Calculated properties

Dy₃CuSiS₇ (No. 173) was studied in DFT-r2SCAN, where its electron density of states mass equals 1.2 m_e, its effective density of conduction states at 300 K equals 3.4e+19 per cm³, its distance to the next conduction band equals 0.53 eV, its hole mass equals 1.4 m_e, its hole density of states mass equals 2.3 m_e and its effective density of valence states at 300 K equals 9e+19 per cm³.
Within r2SCAN+rVV10, Ba₃SrPo₄ (No. 65) is found to have an electron density of states mass of 0.82 m_e, an effective density of conduction states at 300 K of 1.9e+19 per cm³, a distance to the next conduction band of 0.01 eV, a hole mass of 0.59 m_e, a hole density of states mass of 1.2 m_e and an effective density of valence states at 300 K of 3.4e+19 per cm³.
Within r2SCAN+rVV10, KAuS (No. 63) is found to have an electron density of states mass of 0.77 m_e, an effective density of conduction states at 300 K of 1.7e+19 per cm³, a distance to the next conduction band of 0.11 eV, a hole mass of 1.1 m_e, a hole density of states mass of 1.2 m_e and an effective density of valence states at 300 K of 3.4e+19 per cm³.
MgIn2HfO6 (R3) was studied in DFT-r2SCAN, where its electron density of states mass equals 0.34 m_e, its effective density of conduction states at 300 K equals 5e+18 per cm³, its distance to the next conduction band equals 2.53 eV, its hole mass equals 4.8 m_e, its hole density of states mass equals 7.2 m_e and its effective density of valence states at 300 K equals 4.8e+20 per cm³.
CaTiO₃ (No. 167) was studied in DFT-r2SCAN, where its electron density of states mass equals 3.4 m_e, its effective density of conduction states at 300 K equals 1.6e+20 per cm³, its distance to the next conduction band equals 0.00 eV, its hole mass equals 2.5 m_e, its hole density of states mass equals 5.2 m_e and its effective density of valence states at 300 K equals 3e+20 per cm³.
Cd₂SnGeP₄ (No. 82) was studied in DFT-r2SCAN, where its electron density of states mass equals 0.092 m_e, its effective density of conduction states at 300 K equals 7e+17 per cm³, its distance to the next conduction band equals 0.69 eV, its hole mass equals 0.42 m_e, its hole density of states mass equals 0.50 m_e and its effective density of valence states at 300 K equals 8.8e+18 per cm³.
Within r2SCAN+rVV10, Rb₂PdICl₃ (No. 38) is found to have an electron density of states mass of 1.4 m_e, an effective density of conduction states at 300 K of 4e+19 per cm³, a distance to the next conduction band of 3.83 eV, a hole mass of 2.2 m_e, a hole density of states mass of 6.5 m_e and an effective density of valence states at 300 K of 4.2e+20 per cm³.
Cs₃CuHg₂F₉ (No. 12) was studied in DFT-r2SCAN, where its electron density of states mass equals 1.5 m_e, its effective density of conduction states at 300 K equals 4.6e+19 per cm³, its distance to the next conduction band of its spin equals 0.25 eV, its hole mass equals 1.8 m_e, its hole density of states mass equals 3.1 m_e and its effective density of valence states at 300 K equals 1.4e+20 per cm³.
Mg₂GeO₄ (No. 70) was studied in DFT-r2SCAN, where its electron density of states mass equals 0.36 m_e, its effective density of conduction states at 300 K equals 5.4e+18 per cm³, its distance to the next conduction band equals 2.91 eV, its hole mass equals 1.9 m_e, its hole density of states mass equals 4.0 m_e and its effective density of valence states at 300 K equals 2e+20 per cm³.
Hf₃GeO₈ (No. 121) was studied in DFT-r2SCAN, where its electron density of states mass equals 3.2 m_e, its effective density of conduction states at 300 K equals 1.5e+20 per cm³, its distance to the next conduction band equals 0.00 eV, its hole mass equals 2.6 m_e, its hole density of states mass equals 3.9 m_e and its effective density of valence states at 300 K equals 2e+20 per cm³.
Within DFT-r2SCAN, Ba₃PbCl₄F₄ (No. 99) is found to have an electron density of states mass of 0.99 m_e, an effective density of conduction states at 300 K of 2.5e+19 per cm³, a distance to the next conduction band of 0.84 eV, a hole mass of 3.8 m_e, a hole density of states mass of 5.4 m_e and an effective density of valence states at 300 K of 3.1e+20 per cm³.
Zr₂Ni₂InSb (No. 6) was studied in DFT-r2SCAN, where its electron density of states mass equals 1.1 m_e, its effective density of conduction states at 300 K equals 3.1e+19 per cm³, its distance to the next conduction band equals 0.02 eV, its hole mass equals 1.3 m_e, its hole density of states mass equals 2.0 m_e and its effective density of valence states at 300 K equals 7.3e+19 per cm³.
Within r2SCAN+rVV10, Ba₈As₅Br (No. 82) is found to have an electron density of states mass of 0.73 m_e, an effective density of conduction states at 300 K of 1.6e+19 per cm³, a distance to the next conduction band of 0.03 eV, a hole mass of 1.0 m_e, a hole density of states mass of 1.4 m_e and an effective density of valence states at 300 K of 4e+19 per cm³.
Within r2SCAN+U, RbPb₂CeBr₈ (No. 10) is found to have an electron density of states mass of 10 m_e, an effective density of conduction states at 300 K of 8e+20 per cm³, a distance to the next conduction band of its spin of 0.00 eV, a distance to the conduction bottom of the other spin of 0.55 eV, a hole density of states mass of 19 m_e and an effective density of valence states at 300 K of 2.1e+21 per cm³.
Within DFT-r2SCAN, K₂PbF₆ (No. 164) is found to have an electron density of states mass of 0.97 m_e, an effective density of conduction states at 300 K of 2.4e+19 per cm³, a hole mass of 6.6 m_e, a hole density of states mass of 22 m_e, an effective density of valence states at 300 K of 2.6e+21 per cm³ and a distance to the next valence band of 0.00 eV.
BaSr(SO3)2 (C2/c) was studied in DFT-r2SCAN, where its electron density of states mass equals 3.8 m_e, its effective density of conduction states at 300 K equals 1.8e+20 per cm³, its distance to the next conduction band equals 0.06 eV, its hole mass equals 3.3 m_e, its hole density of states mass equals 5.7 m_e and its effective density of valence states at 300 K equals 3.4e+20 per cm³.
OsHCl6 (P-1) was studied in r2SCAN+rVV10, where its electron density of states mass equals 4.4 m_e, its effective density of conduction states at 300 K equals 2.3e+20 per cm³, its distance to the next conduction band of its spin equals 0.10 eV, its hole mass equals 3.1 m_e, its hole density of states mass equals 4.8 m_e and its effective density of valence states at 300 K equals 2.7e+20 per cm³.
Within DFT-r2SCAN, Na6Cl5F (C2/m) is found to have an electron density of states mass of 0.44 m_e, an effective density of conduction states at 300 K of 7.4e+18 per cm³, a distance to the next conduction band of 2.21 eV, a hole mass of 3.5 m_e, a hole density of states mass of 5.3 m_e and an effective density of valence states at 300 K of 3.1e+20 per cm³.
C₁₂H₁₅FN₂O₄ (No. 5) was studied in r2SCAN+rVV10, where its electron density of states mass equals 9.4 m_e, its effective density of conduction states at 300 K equals 7.2e+20 per cm³, its distance to the next conduction band equals 0.32 eV, its hole mass equals 27 m_e, its hole density of states mass equals 12 m_e and its effective density of valence states at 300 K equals 1e+21 per cm³.
KTlGeF₆ (No. 149) was studied in DFT-r2SCAN, where its electron density of states mass equals 0.74 m_e, its effective density of conduction states at 300 K equals 1.6e+19 per cm³, its distance to the next conduction band equals 1.68 eV, its hole mass equals 1.9 m_e, its hole density of states mass equals 2.8 m_e and its effective density of valence states at 300 K equals 1.2e+20 per cm³.
KInSi₂O₆ (No. 15) was studied in DFT-r2SCAN, where its electron density of states mass equals 0.45 m_e, its effective density of conduction states at 300 K equals 7.7e+18 per cm³, its distance to the next conduction band equals 2.13 eV, its hole mass equals 5.5 m_e, its hole density of states mass equals 9.5 m_e and its effective density of valence states at 300 K equals 7.4e+20 per cm³.
SrCu(SO₄)₂ (No. 2) was studied in DFT-r2SCAN, where its electron density of states mass equals 16 m_e, its effective density of conduction states at 300 K equals 1.5e+21 per cm³, its distance to the next conduction band of its spin equals 4.21 eV, its hole mass equals 14 m_e, its hole density of states mass equals 11 m_e and its effective density of valence states at 300 K equals 8.8e+20 per cm³.
Within DFT-r2SCAN, tungsten bronze Ba₃TiNb₄O₁₅ is found to have an electron density of states mass of 3.6 m_e, an effective density of conduction states at 300 K of 1.7e+20 per cm³, a distance to the next conduction band of 0.00 eV, a hole mass of 3.5 m_e, a hole density of states mass of 7.6 m_e and an effective density of valence states at 300 K of 5.2e+20 per cm³.
Within DFT-r2SCAN, K₅Li₂EuF₁₀ (No. 62) is found to have an electron density of states mass of 22 m_e, an effective density of conduction states at 300 K of 2.6e+21 per cm³, a distance to the next conduction band of its spin of 0.00 eV, a distance to the conduction bottom of the other spin of 3.74 eV, a hole density of states mass of 42 m_e and an effective density of valence states at 300 K of 6.9e+21 per cm³.